Calculated properties

rev-vdW-DF2//r2SCAN+rVV10 run on SiH₃(NiPr₂) on the fluorinated rutile SnO₂(110) surface carrying 4.7 terminal and 4.7 bridging F atoms per nm², molecularly adsorbed at 0.78 per nm² (remark: not checked against measurements; its spin isn't that in which it was relaxed; the gap nearly closes, so it's sensitive to the cell and method; depends on the slab's thickness; at best metastable, as a reacted form is lower in r2SCAN+rVV10) finished: adsorption energy (negative if bound) = -1.38 eV
TASK run on H at an interstitial site near the interface between (001)-oriented bixbyite In₂O₃ and an amorphous Al₂O₃ overlayer, 2.6 Å into the bixbyite In2O3 from interface 2, bonded to 1 O at charge +1, bonded to 1 Al + 1 In at charge -1 (remark: one site in one model; one charge is only metastable; the same calculation in HSE06 missed its lab check) finished: transition level above valence band of bixbyite In2O3 (+1/0) = 4.95 eV
rev-vdW-DF2 run on SiCl₃N(CH₃)₂* on Si-terminated HfSi(210) (cell axes b < c < a) finished: zero-point energy change on adsorption = 0.03 eV, net Bader charge on the adsorbate = -0.14 e, work function change on adsorption (one adsorbate per 1.07 nm²) = -0.57 eV, highest harmonic wavenumber of the adsorbate = 3033 cm-1
r2SCAN+rVV10//rev-vdW-DF2 run on dissociation of adsorbed Si₃H₈ into adsorbed SiH₃SiH₂ and SiH₃ on Co/Si-terminated CoSi(100) with 0.6 1,4-diisopropyl-1,4-diazabutadiene (iPr-dad) per nm² already adsorbed, 1.56 nm² cell, iPr-dad: 1,4-diisopropyl-1,4-diazabutadiene (remark: the same calculation in rev-vdW-DF2 missed its lab check on clean surfaces' barriers; an adsorbate has partly split; an adsorbed state may be short-lived; it may split as it lands; the slab's lower magnetic state isn't used) finished: activation barrier from the adsorbed reactant = 0.46 eV
r2SCAN on HSE06 geometries run on monoclinic HfO₂, Y–F complex (Y_{Hf}–F_{O}), charge +1, spin 1/2, on the O site with 3 Hf at a mean 2.08 Å, about C1 symmetry, nucleus: O with 3 Hf at 2.04 to 2.16 Å, 2.83 Å from the atom with the most spin (remark: in a test radical the isotropic part was over 25% off the all-electron value) finished: isotropic ¹⁷O hyperfine coupling a = -8.92 MHz, axial ¹⁷O hyperfine coupling b (A∥ = a + 2b) = -8.92 MHz
harmonic transition-state theory on r2SCAN+rVV10//rev-vdW-DF2 run on the reaction Al(C2H5)3* → Al(C2H5)2* + C2H5* on Al/Rh-terminated RhAl(110) precovered with 4.0 C2H5 per nm², 1.01 nm² cell (remark: the same calculation in rev-vdW-DF2 missed its lab check on clean surfaces' barriers; it may split as it lands; the barrier may be too high, as the path starts above the reactants' lowest state; the layer rearranges into a higher form than its reference, and a lower one may exist; the saddle is mainly another motion than the bond's breaking; may be too fast, as any rise to the separated fragments isn't counted) finished: log10 of the forward rate constant in s⁻¹ (200 °C) = 5.5, log10 of the forward rate constant in s⁻¹ (300 °C) = 6.7, log10 of the forward rate constant in s⁻¹ (400 °C) = 7.5
DFT-HSE06 run on ZrSiO₄ (space group I4₁/amd), vacancy–Al complex (V_{O}–Al_{Si}), charge 0, spin 1/2, about Cs symmetry, nucleus: Zr with 8 O at 2.12 to 2.28 Å, 3.63 Å from the atom with the most spin (remark: the isotropic part is numerically unsure by about 3 MHz; the isotropic part lacks core polarization) finished: isotropic ⁹¹Zr hyperfine coupling a = -14.3 MHz
rev-vdW-DF2 run on unfunctionalized GaN(10-10), ordered monolayer of the carboxylic acid C19H38O2 (R-COOH → RCOO* + H*, R = octadecyl, H* on a surface anion) (remark: not checked against measurements; a small difference, which magnifies errors) finished: reaction energy per added molecule (on going from 2.43 to 3.04 per nm², negative if favourable) = -5.1 eV, reaction energy per added molecule (on going from 3.04 to 4.06 per nm², negative if favourable) = -3.5 eV